Computed values

The point defect Cu<sub>Zr</sub> in monoclinic zirconia (charge +1, spin 1, about C1 symmetry, nucleus: Zr with 7 O at 2.07 to 2.19 Å, 4.46 Å from the atom with the most spin) was studied in DD-PBE0 on HSE06 geometries (remark: hardly checked against measurements for such a metal; a lower, rearranged state exists; the isotropic part is numerically unsure by about 3 MHz; the isotropic part lacks core polarization), where its ⁹¹Zr isotropic hyperfine coupling constant equals 6.38 MHz.